We ran r²SCAN+rVV10 on HfZr$_2$NbO$_8$ (R$\bar{3}$m) and found that its calculated bandgap energy is 0.0 eV.
When SnGeSi6 (R3m) is calculated with HSE06 hybrid DFT, the calculated bandgap energy is 0.8 eV.